Computed values

formula & case & theory & remark & result \\
\hline
AlSb (space group F-43m) doped with 5.4×10²⁰ cm⁻³ Se occupying 3.12% of the Sb sublattice & periodic array of neutral dopants, at the undoped r2SCAN+rVV10 lattice, no spin-orbit coupling & LAK on r²SCAN geometries & not checked against measurements; its carriers are neither clearly free nor bound & E_c(L) − E_CBM in the undoped host 0.216 eV; energy separation of the Γ valley from the lowest conduction band minimum in the undoped crystal 0.706 eV \\
AlSb (space group F-43m) doped with 5.4×10²⁰ cm⁻³ C occupying 3.12% of the Sb sublattice & periodic array of neutral dopants, at the undoped r2SCAN+rVV10 lattice, no spin-orbit coupling & LAK on r²SCAN geometries & not checked against measurements & E_c(L) − E_CBM in the undoped host 0.216 eV; energy separation of the Γ valley from the lowest conduction band minimum in the undoped crystal 0.705 eV \\
GaP (F-43m) with Ge on 1.56% of the Ga sites (3.9×10²⁰ cm⁻³) & periodic array of neutral dopants, at the undoped r2SCAN lattice, no spin-orbit coupling & r²SCAN & not checked against measurements; its carriers are neither clearly free nor bound & E_c(L) − E_CBM in the undoped host 0.184 eV; energy separation of the Γ valley from the lowest conduction band minimum in the undoped crystal 0.486 eV \\
GaP (space group F-43m) doped with 3.9×10²⁰ cm⁻³ Si occupying 1.56% of the P sublattice & periodic array of neutral dopants, at the undoped r2SCAN lattice, no spin-orbit coupling & r²SCAN & not checked against measurements & E_c(L) − E_CBM in the undoped host 0.184 eV; doping-induced shift of the L valley relative to the conduction band edge 0.003 eV; energy separation of the Γ valley from the lowest conduction band minimum in the undoped crystal 0.486 eV; dopant-induced change in the offset of the zone-center conduction valley from the band edge 0.014 eV \\
ZnTe (space group F-43m) doped with In to 1.1×10²¹ cm⁻³ (6.25% substitution of Zn) & periodic array of neutral dopants, at the undoped r2SCAN+rVV10 lattice, no spin-orbit coupling & r²SCAN & not checked against measurements; its carriers are neither clearly free nor bound & E_c(L) − E_CBM in the undoped host 0.355 eV \\
GaAs (F-43m) with F on 3.12% of the As sites (6.9×10²⁰ cm⁻³) & periodic array of neutral dopants, at the undoped r2SCAN lattice, site symmetry mm2, no spin-orbit coupling & r²SCAN & not checked against measurements & E_c(L) − E_CBM in the undoped host 0.409 eV; doping-induced shift of the L valley relative to the conduction band edge -0.125 eV \\
GaAs (F-43m) with Ca on 6.25% of the Ga sites (1.4×10²¹ cm⁻³) & periodic array of neutral dopants, at the undoped r2SCAN lattice, no spin-orbit coupling & LAK on r²SCAN geometries & not checked against measurements & E_c(L) − E_CBM in the undoped host 0.276 eV; doping-induced shift of the L valley relative to the conduction band edge -0.027 eV \\
SiGe (space group F-43m) doped with 7.3×10²⁰ cm⁻³ V occupying 3.12% of the Si sublattice & ordered alloy, periodic array of neutral dopants, at the undoped r2SCAN lattice, no spin-orbit coupling & TASK on r²SCAN geometries & not checked against measurements & E_c(L) − E_CBM in the undoped host 0.541 eV; doping-induced shift of the L valley relative to the conduction band edge -0.002 eV \\
SiGe (space group F-43m) doped with 7.3×10²⁰ cm⁻³ Mg occupying 3.12% of the Si sublattice & ordered alloy, periodic array of neutral dopants, at the undoped r2SCAN lattice, no spin-orbit coupling & LAK on r²SCAN geometries & not checked against measurements; its carriers are neither clearly free nor bound & E_c(L) − E_CBM in the undoped host 0.451 eV; doping-induced shift of the L valley relative to the conduction band edge 0.019 eV \\
AlSb (space group F-43m) doped with Be to 1.1×10²¹ cm⁻³ (6.25% substitution of Al) & periodic array of neutral dopants, at the undoped r2SCAN+rVV10 lattice, no spin-orbit coupling & HSE06 on r²SCAN geometries & not checked against measurements & E_c(L) − E_CBM in the undoped host 0.191 eV; doping-induced shift of the L valley relative to the conduction band edge -0.003 eV; energy separation of the Γ valley from the lowest conduction band minimum in the undoped crystal 0.524 eV; dopant-induced change in the offset of the zone-center conduction valley from the band edge -0.008 eV \\
SiGe (space group F-43m) doped with Cd to 1.5×10²¹ cm⁻³ (6.25% substitution of Si) & ordered alloy, periodic array of neutral dopants, at the undoped r2SCAN lattice, no spin-orbit coupling & LAK on r²SCAN geometries & not checked against measurements; its carriers are neither clearly free nor bound & E_c(L) − E_CBM in the undoped host 0.450 eV \\
SiGe (F-43m) with S on 1.56% of the Ge sites (3.7×10²⁰ cm⁻³) & ordered alloy, periodic array of neutral dopants, at the undoped r2SCAN lattice, site symmetry -43m, no spin-orbit coupling & HSE06 on r²SCAN geometries & not checked against measurements; another form is close in energy, and other methods may prefer it; its carriers are neither clearly free nor bound & E_c(L) − E_CBM in the undoped host 0.427 eV \\